Formula, Space group, System, Functional, Remark, Result
NaLiHgF6, P312, -, r²SCAN, -, electronic density of states near the Fermi level (within about 0.2 eV) 1.100 states/eV per atom
MgZnPb2As4, "I-4, no. 82", -1.2% uniaxial deformation along [100], r²SCAN, -, frequency of the lowest Γ-point optical mode (negative values denote imaginary frequencies) 48.32 cm^-1
RbVOCl4, C2, -, r²SCAN, -, Debye temperature from elastic constants 167.9 K
HgBe3S3Se, "R3m, no. 160", -, GGA-PBEsol, -, calculated Eg (direct) 1.285 eV
HfZr3C, "Pm-3m, no. 221", -, SCAN, -, atomic volume 19.5 A^3/atom
ScRhGa, "P-6m2, no. 187", -, GGA-PBEsol, -, bulk elastic modulus 133 GPa
Mg2BeSe3, Cc, -, HSEsol+SOC, -, calculated Eg (direct) 3.644 eV; orientationally averaged effective hole mass (harmonic average) 0.483 m_0
PtAu, "Pm-3m, no. 221", -, LAK, -, atomic volume 17.6 A^3/atom
Ra3CaO4, "Cmmm, no. 65", -, PET-MAD-S 1.6+D3(BJ) (machine-learned potential), -, frequency of the lowest Γ-point optical mode (negative values denote imaginary frequencies) -158.2 cm^-1
CV2, "P-3m1, no. 164", -, AM05, doubtful, average band velocity magnitude at EF 2.087 10⁵ m/s
Ni2Cu3, "R-3m, no. 166", -, LDA, doubtful: it includes the strain energy of another functional's geometry, formation enthalpy 0.02 eV atom⁻¹
TiAgCu2, "I4/mmm, no. 139", in the TiRhCu2 lattice, r²SCAN, -, electronic density of states near the Fermi level (within about 0.2 eV) 0.731 states/eV per atom; average band velocity magnitude at EF 2.771 10⁵ m/s; directionally averaged bare plasma frequency 3.989 eV; free-carrier plasma energy in the ab plane 4.670 eV; orientation-averaged ρλ product 12.06 10⁻¹⁶ Ω m²; ab-plane ρ × λ 9.091 10⁻¹⁶ Ω m²
HfTi2O, "Cmmm, no. 65", -, HSE, -, formation enthalpy -1.50 eV atom⁻¹
RbLiSnCl6, P312, +0.8% biaxial strain in the (0001) plane, HSE, -, frequency of the lowest Γ-point optical mode (negative values denote imaginary frequencies) 45.42 cm^-1
Sr2MgS3, P-3m1, -, r2SCAN0+SOC, -, atomic volume 23.8 A^3/atom
Rb2HfBr6, I4/m, -, GGA-PBEsol, -, atomic volume 33.2 A^3/atom
SrScInO4, "Cmc21, no. 36", -, r²SCAN, -, formation enthalpy -2.90 eV atom⁻¹
InSn2, I4/mmm, -, PET-OMat-S (machine-learned potential), doubtful: it relaxed to a cell whose proportions differ from the given one's by over 8%, atomic volume 28.1 A^3/atom
KGaH2, "Cmcm, no. 63", -, GGA-PBEsol, doubtful, average high-frequency dielectric constant 5.916; long-wavelength index of refraction (isotropic average) 2.432
HfZrTiTeO5, P1, -, BEEF-vdW, doubtful, orientationally averaged effective hole mass (harmonic average) 1.558 m_0
WNi4Cu, "F-43m, no. 216", -, r2SCAN+SOC, -, electronic density of states near the Fermi level (within about 0.2 eV) 0.897 states/eV per atom
Ca2GaSn, "P4/mmm, no. 123", -, OFR2, -, formation enthalpy -0.53 eV atom⁻¹
Cu2CdGeS2Te2, "Fmm2, no. 42", in the Cu2CdSnS2Te2 lattice, HSE, -, calculated Eg (direct) 0.597 eV
CsLiCu2Br4, I222, -, PBE0, -, calculated Eg 4.50 eV